Calculated properties

ordered Si2.5Ge0.5N4 [Pm, #6], neutral N monovacancy (VN) (site 2 of 8), pure-element reservoirs, 28-atom supercell by DFT (PBEsol) → E_form 5.27 eV